rearranged form of bare monoclinic HfO2(001), after replacing 11.4 O per nm² by S, 1.05 nm^2 surface supercell by r²SCAN+rVV10 (remark: a rebuilt layer, which a real surface needn't reach; from a provisional projection) → mean ICOHP of the intact back bonds to O before the modification (surface Hf bonded to 1 S of the added atoms) -4.46 eV, mean ICOHP of the intact back bonds to O after the modification (surface Hf bonded to 1 S of the added atoms) -4.57 eV
initially bare bixbyite In2O3(111), after replacing 0.6 O per nm² by 2 F each, 1.78 nm² cell by r²SCAN+rVV10 (remark: from a provisional projection) → mean ICOHP of the intact back bonds to O before the modification (surface In bonded to 1 F of the added atoms) -3.39 eV, mean ICOHP of the intact back bonds to O after the modification (surface In bonded to 1 F of the added atoms) -3.53 eV
initially clean amorphous InGaZnO4 with 6.0 O atoms per nm² each replaced by 2 Cl, 1.16 nm^2 surface supercell by r²SCAN+rVV10 (remark: a rebuilt layer, which a real surface needn't reach; from a provisional projection; one patch of a glass that a learned potential made) → mean ICOHP of the intact back bonds to O before the modification (lifted surface Ga bonded to 3 Cl of the added atoms) -4.63 eV, mean ICOHP of the intact back bonds to O after the modification (lifted surface Ga bonded to 3 Cl of the added atoms) -4.89 eV
rearranged, otherwise clean β-Ga2O3(010) slab with HF adsorbed at an areal density of 15.3 nm⁻², 1.37 nm^2 surface supercell by r²SCAN+rVV10 (remark: a rebuilt layer, which a real surface needn't reach; from a provisional projection) → mean ICOHP of the intact back bonds to O before the modification (surface Ga bonded to 2 F of the added atoms) -4.66 eV, mean ICOHP of the intact back bonds to O after the modification (surface Ga bonded to 2 F of the added atoms) -4.66 eV